DFT results

crystal	case	functional	remark	electric quadrupole interaction constant C_Q(⁶⁷Zn) [MHz]
a-InZnO (In:Zn = 5:1)	Zn atom (bonded to 5 O; 3.65 Å from the defect) at interstitial H (charge -1; as H on metal; nearest metals In at 1.9 Å, In at 2.0 Å, Zn at 2.7 Å, In at 2.9 Å and In at 3.5 Å)	LAK on r²SCAN geometries	such values missed their lab check; a learned potential made the glass; usually not the lowest form at this charge; includes a lasting rearrangement of the glass; the sign means little, as η is near 1	23.9